Computed values

[rev-vdW-DF2] reaction Co(Me-amd)* → Co* + Me-amd* on Co/Si-terminated CoSi2(110), Me-amd: N,N'-dimethylacetamidinate: Co-N distance in the transition state (breaking bond) = 2.36 Å, magnitude of the transition state's imaginary frequency (rigid slab) = 80 cm-1, net Bader charge on the adsorbate in the transition state = -0.88 e, zero-point correction to the forward barrier = -0.03 eV